Pt3TlAs (P4mm) | r2SCAN | bulk modulus 136 GPa
ZrZn$_{2}$Ga (P4/mmm) | r2SCAN | bulk modulus 112 GPa
Pd3Ag4 (Immm) | r2SCAN | bulk modulus 135 GPa
PmS$_{2}$ (P2$_{1}$/c) | r2SCAN | bulk modulus 82 GPa
ZnCr2O4 (Fd-3m) | r2SCAN+U | bulk modulus 199 GPa [measured: bulk modulus = 183.1 GPa (spinel)]
Zr$_{2}$GeTe (P6$_{3}$/mmc) | r2SCAN | bulk modulus 103 GPa
MgB$_{4}$ (Pnma) | r2SCAN | bulk modulus 165 GPa
Zr2TiO6 (P42/mnm) | r2SCAN | bulk modulus 220 GPa
MgCdSi$_{2}$As$_{4}$ (I$\bar{4}$) | r2SCAN | bulk modulus 67 GPa
Gd7Pt2Te2 (Imm2) | r2SCAN | bulk modulus 63 GPa
Cu$_{4}$TiTe$_{4}$ (P$\bar{4}$3m) | r2SCAN | bulk modulus 61 GPa
Ba$_{3}$Al$_{2}$Sn$_{2}$ (Immm) | r2SCAN+rVV10 | bulk modulus 35 GPa
Sb$_{8}$Te$_{9}$ (R$\bar{3}$m) | r2SCAN | bulk modulus 24 GPa
CsCl-type ScIr | r2SCAN | bulk modulus 181 GPa
GeVO$_{4}$ (I4$_{1}$md) | r2SCAN | bulk modulus 259 GPa
Cd$_{2}$ZnTe$_{3}$ (Imm2) | r2SCAN+rVV10 | bulk modulus 46 GPa
Ti3Zn2O (P4132) | r2SCAN+rVV10 | bulk modulus 155 GPa
HgZnSn$_{2}$Sb$_{4}$ (I$\bar{4}$) | r2SCAN+rVV10 | bulk modulus 48 GPa
Y2SCl2 (R-3m) | r2SCAN+D4 | bulk modulus 31 GPa
Sr$_{5}$In$_{2}$Bi$_{6}$ (Pbam) | r2SCAN+rVV10 | bulk modulus 33 GPa
Y2MgGa2 (P4/mbm) | PBEsol | bulk modulus 68 GPa
AsTeSe3 (P21/m) | r2SCAN+rVV10 | bulk modulus 31 GPa
Hf2AlSi2 (Immm) | r2SCAN | bulk modulus 148 GPa
Na$_{3}$Fe(PO$_{4}$)$_{2}$ (C2/c) | r2SCAN+U | bulk modulus 85 GPa